First-principles data

Task: estimate the LDA on r2SCAN+rVV10 geometries result for a (001)-oriented SrRuO3/P4mm-BaTiO3/SrRuO3 heterostructure with RuO2-terminated electrodes under short-circuit boundary conditions (BaO-terminated film of 17 cation planes under -1% biaxial strain, cubic perovskite SrRuO3 electrodes coherently strained to the film, sharp interfaces, monodomain) (remark: not checked against measurements; sensitive to spin; a band edge is near the Fermi level in r2SCAN+rVV10, so carriers may spill into the film).
Answer: out-of-plane internal field E_int in the film (positive if parallel to the polarization) -2.7 MV/cm

Q: What does PBEsol on r2SCAN+rVV10 geometries give for the Ru/o-Hf0.5Zr0.5O2/Ru stack in short circuit ((111)-oriented Pca2_1 film, (0001)-oriented metal) (6 cation planes thick, ordered alloy, hcp Ru strained to fit the film, abrupt single-domain model, polarization counted from cubic fluorite, with W in place of all the outermost cations and 1 O added for each outermost cation at its top interface, polarized toward the top interface) (remark: not checked against measurements; the film became distorted at an interface)?
A: The out-of-plane internal field E_int in the film (positive if parallel to the polarization) is -2.1 MV/cm.